Task: estimate the r2SCAN result for Ga₃Zn₈Ca₃ [Immm, no. 71].
Answer: bare intraband plasma frequency ħω_p 4.72 eV, unscreened plasma energy (minimum over polarisation directions) 4.07 eV, lowest plasmon frequency 12.68 eV, localized surface plasmon resonance quality factor −ε1/ε2 at 633 nm 0.54, solar absorptance at zero transmittance 28 % and luminous transmittance of a 10 nm thick film 18 %

Task: estimate the r2SCAN result for La4N2S [C2/m].
Answer: bare intraband plasma frequency ħω_p 1.59 eV, unscreened plasma energy (minimum over polarisation directions) 1.35 eV, lowest plasmon frequency 11.67 eV, solar absorptance at zero transmittance 60 %, luminous transmittance of a 10 nm thick film 65 % and width of the hyperbolic region 0.00 eV

Task: estimate the r2SCAN+rVV10 result for BiHfCa [P4/nmm, no. 129].
Answer: bare intraband plasma frequency ħω_p 2.76 eV, unscreened plasma energy (minimum over polarisation directions) 0.74 eV, lowest plasmon frequency 14.02 eV, threshold photon energy ħω_ib for interband absorption 0.60 eV, localized surface plasmon resonance quality factor −ε1/ε2 at 633 nm 0.00 and solar absorptance at zero transmittance 56 %

Q: What does r2SCAN give for SnPd₄La₂Sb₃ [P-4m2, no. 115]?
A: The bare intraband plasma frequency ħω_p is 3.86 eV, the unscreened plasma energy (minimum over polarisation directions) is 2.94 eV, the lowest plasmon frequency is 12.30 eV, the solar absorptance at zero transmittance is 46 %, the luminous transmittance of a 10 nm thick film is 32 % and the width of the hyperbolic region is 0.00 eV.

Task: estimate the r2SCAN result for InZn₄Au₅ [P4/mmm, no. 123].
Answer: bare intraband plasma frequency ħω_p 8.10 eV, unscreened plasma energy (minimum over polarisation directions) 7.57 eV, lowest plasmon frequency 11.26 eV, localized surface plasmon resonance quality factor −ε1/ε2 at 633 nm 1.0, solar absorptance at zero transmittance 18 % and luminous transmittance of a 10 nm thick film 18 %

Q: What does r2SCAN+rVV10 give for Bi₄InSr [Cmcm, no. 63]?
A: The bare intraband plasma frequency ħω_p is 4.43 eV, the unscreened plasma energy (minimum over polarisation directions) is 3.84 eV, the lowest plasmon frequency is 12.22 eV, the localized surface plasmon resonance quality factor −ε1/ε2 at 633 nm is 0.84, the solar absorptance at zero transmittance is 26 % and the luminous transmittance of a 10 nm thick film is 23 %.

Task: estimate the r2SCAN result for Ni9AlGe2 [P4/mmm].
Answer: bare intraband plasma frequency ħω_p 2.10 eV, unscreened plasma energy (minimum over polarisation directions) 1.79 eV, lowest plasmon frequency 18.93 eV, localized surface plasmon resonance quality factor −ε1/ε2 at 633 nm 0.49, solar absorptance at zero transmittance 33 % and luminous transmittance of a 10 nm thick film 18 %

Q: What does r2SCAN give for AlCrSc₂C [P4/mmm, no. 123]?
A: The bare intraband plasma frequency ħω_p is 2.30 eV, the unscreened plasma energy (minimum over polarisation directions) is 2.07 eV, the lowest plasmon frequency is 14.50 eV, the solar absorptance at zero transmittance is 49 %, the luminous transmittance of a 10 nm thick film is 32 % and the width of the hyperbolic region is 0.00 eV.